Computed values

According to PBEsol on r2SCAN geometries, an additional copper atom in the amorphous La2O3 matrix (EF = (E_VBM + E_CBM)/2) (remark: not checked against measurements; a learned potential made the glass) has a most stable charge state of 1 e.

At the HSE06 (partly with r2SCAN force constants) + T-matrix and Boltzmann transport level, a substitutional Mo impurity at the B site (Mo_B) in c-BP (defect charge +1, spin moment 2 μB, concentration 1·10²⁰ cm⁻³, neglecting scattering by free electrons and holes) (remark: the same calculation in r2SCAN missed its lab check on dopants that give free carriers; leaves out scattering by the defect's spin or reorientation; from a small supercell, whose images affect the defect strongly) shows a lattice thermal conductivity at 300 K (free paths limited by boundaries to 20 nm) of 25.8 W/(m K), a lattice thermal conductivity at 300 K (free paths limited by boundaries to 100 nm) of 53.7 W/(m K) and a lattice thermal conductivity at 300 K (free paths limited by boundaries to 1000 nm) of 82.6 W/(m K).

According to B3LYP-D4/C-PCM with no outer waters, aqueous [Hg(C2H3N3)(H2O)5]²⁺ (octahedral, singlet, ligand bound by 1 ring N, protonated at ring N; ligand, in any protonation state: 1,2,4-triazole) has a highest harmonic wavenumber of 3830 cm-1.

At the r2SCAN+rVV10 level, the reaction Hf* + 4 F* + 2 Al(CH3)3(g) → Hf vacancy + HfF2(CH3)2(g) + 2 AlF(CH3)2(g) at a top Hf atom (originally bonded to 6 F) on HfF4(100) (1.52 nm² cell) (remark: this method missed its lab check on which materials etch) shows an overall reaction energy per atom removed of 4.01 eV.